tetragonal As4BaCd2Cs4Sr (I-42m, No. 121) by B3LYP => excess enthalpy over a mechanical mixture of P-4m2 Cs2SrCdAs2 and P-4m2 Cs2BaCdAs2 1.761 meV atom⁻¹